Computed values

According to transition-state theory on r2SCAN+rVV10, the reaction [C2H5S]* + Ru(tmm)(CO)3 → [C2H5S]Ru(tmm)(CO)2* + CO (Ru(tmm)(CO)3 = tricarbonyl(trimethylenemethane)ruthenium) at a full inhibitor layer of diethyl disulfide (bound by Et2S2 → 2 C2H5S*; 2.8 per nm²), less one molecule per cell, on bare TiN(100) (1.78 nm² cell, gas at 10 Pa) (remark: not checked against measurements; a higher saddle may lie on the way; from a constrained structure, not a true saddle; other bonds change too; with estimated vibrations) has a lg(k_rev/s⁻¹), T = 250 °C of -3.4.
According to transition-state theory on HSE06-D3(BJ)//r2SCAN+rVV10, the reaction Co(CO)2* + H2 → CoH(CO)2* + H* (with that H on an atom that held the fragment) on methylated amorphous SiO2 (a model of SiOCH), with 2.8 Si-CH3 and 1.4 OH per nm², carrying the product of O-H* + CoCp(CO)2 → O-Co(CO)2* + CpH (1.45 nm² cell, gas at 10 Pa) (remark: not checked against measurements; a structure isn't fully relaxed; one patch of a glass that a learned potential made; the product can fall back, so it assumes a further step that takes 1 s; the slab may have a lower form; with estimated vibrations) has a log10 of the site-normalised net rate (s⁻¹) at 150 °C, parallel reactions not considered of -9.8, a log10 of the site-normalised net rate (s⁻¹) at 250 °C, parallel reactions not considered of -10.0, a log10 of the site-normalised net rate (s⁻¹) at 350 °C, parallel reactions not considered of -10.2 and a log10 of the site-normalised net rate (s⁻¹) at 450 °C, parallel reactions not considered of -10.4.
At the ωB97M-V//r2SCAN+rVV10 level, the reaction O-[C6H12BO2]* + HfCl4 → O-HfCl3* + [C6H12BO2]Cl at a full inhibitor layer of pinacolborane (bound by HBpin + H* → BC6H12O2* + H2; 3.3 per nm²) on amorphous HfO2 surface with an OH density of 6.7 nm⁻² (1.19 nm² cell) (remark: not checked against measurements; a surface atom is drawn up, over an unknown barrier; an unconfirmed saddle; includes a rearrangement of the surface; one patch of a glass that a learned potential made; other bonds change too; the top may be a constrained point on the way into the layer) shows an apparent barrier (transition state vs. separated reactants) of 0.94 eV and an activation barrier relative to the adsorbed state of 1.44 eV.
At the transition-state theory on r2SCAN+rVV10 level, the reaction Hf(NMe2)4 → Hf(NMe2)3* + NMe2* (Hf(NMe2)4 = tetrakis(dimethylamido)hafnium) at a full inhibitor layer of (dimethylamino)trimethylsilane (bound by SiMe3(NMe2) → SiC3H9* + C2H6N*; 1.2 per nm²) on O-precovered W(110) (θ = 0.5 ML, threefold hollows, 2×1 structure) (1.70 nm² cell, gas at 10 Pa) (remark: not checked against measurements; from a constrained structure, not a true saddle; the top is only an upper limit; the top may be a constrained point on the way into the layer; with estimated vibrations) shows a base-10 logarithm of the Arrhenius A factor for reaction from the adsorbed precursor state in s⁻¹ at 250 °C of 8.1.